DFT results

Task: estimate the r2SCAN result for amorphous indium silicon oxide (In:Si = 14:1 in atomic ratio) with interstitial hydrogen (charge state -1, H forms a hydroxyl on an O with three In neighbours (2.21, 2.28, 2.44 Å), nearest other O 2.2 Å from H) (remark: a learned potential made the glass; this method's wavenumbers just missed their lab check).
Answer: O-H stretching mode frequency (harmonic) 3709 cm^-1, length of the O–H bond 0.967 angstrom and Bader charge of H 0.56 e

Q: What does r2SCAN give for amorphous indium hafnium oxide (In:Hf = 5:1 in atomic ratio) with interstitial hydrogen (charge state +1, H forms a hydroxyl on an O with three In neighbours (2.18, 2.22, 2.29 Å), nearest other O 1.67 Å from H) (remark: a learned potential made the glass; this method's wavenumbers just missed their lab check)?
A: The O-H stretching mode frequency (harmonic) is 2994 cm^-1, the length of the O–H bond is 1.001 angstrom and the Bader charge of H is 0.62 e.

Task: estimate the r2SCAN result for H_i defect in amorphous In-Mg-Zn oxide, cation ratio In:Mg:Zn = 3:1:2 (q = -1, O–H group with O–Mg = 2.04, 2.14 Å, O–In = 2.14 Å, H···O = 1.67 Å to the next O) (remark: a learned potential made the glass; this method's wavenumbers just missed their lab check).
Answer: O-H stretching mode frequency (harmonic) 3083 cm^-1, length of the O–H bond 0.995 angstrom and Bader charge of H 0.60 e

Task: estimate the r2SCAN result for amorphous indium magnesium oxide (In:Mg = 5:1 in atomic ratio) with interstitial hydrogen (charge state -1, H forms a hydroxyl on an O with three In neighbours (2.22, 2.24, 2.57 Å), nearest other O 1.88 Å from H) (remark: a learned potential made the glass; this method's wavenumbers just missed their lab check).
Answer: O-H stretching mode frequency (harmonic) 3481 cm^-1, length of the O–H bond 0.977 angstrom and Bader charge of H 0.58 e